First-principles data

With PET-MAD-S 1.6 (machine-learned potential), we obtain for ZrSc2Ti3Sn3 intermetallic in Amm2, orthorhombic (remark: doubtful: it relaxed to a cell whose proportions differ from the given one's by over 8%) a mean atomic volume of 21 A^3/atom.
With PET-OMat-S (machine-learned potential), we obtain for RuPdCo intermetallic in P3m1, trigonal a second-order elastic constant C44 of 75.57 GPa, a ν_VRH of 0.291, a longitudinal sound speed in the polycrystalline material of 5.415 km s⁻¹, a transverse sound velocity vt of the polycrystalline aggregate of 2.938 km s⁻¹ and a Debye temperature from elastic constants of 409.9 K.
With PBEsol+DMFT, we obtain for Cr8Co intermetallic in I4/mmm, tetragonal (-1.2% uniaxial strain along [100]) a computed E_gap of 0.0 eV.
Calculations on Mn2HgS2Te in Imm2, orthorhombic with DFT-r2SCAN (remark: not the ground state; doubtful: it includes the strain energy of another functional's geometry) yield a formation energy per atom of -0.7 eV atom⁻¹.
With DFT-HSE06, we obtain for the chromium bismuth telluride CrBi4Te7 in C2/m, monoclinic (+1.6% biaxial strain in the (010) plane, other dimensions held) a largest atomic spin magnetic moment of 3.792 Bohr magnetons.
With PBEsol+SOC, we obtain for FeB-type manganese monoboride (+1.5% uniaxial strain along [010]) a density of states within about 0.2 eV of the Fermi energy of 0.590 states/eV per atom, a largest atomic spin magnetic moment of 1.819 Bohr magnetons and a largest absolute orbital contribution to an atom's magnetic moment of 0.014 Bohr magnetons.
Calculations on ordered Mg0.5Zn0.5O in P3m1, trigonal with DFT-PBEsol yield a structural energy difference relative to the Pna21 form of 2.01 meV atom⁻¹.
Calculations on Ca3ScNSb2 in Immm, orthorhombic (+1% uniaxial strain along [010], other dimensions held) with MACE-MPA-0 (machine-learned potential) yield an E(ε) − E(0) of 0.803 meV atom⁻¹ and a σ (uniaxial, tension positive) of 1.045 GPa.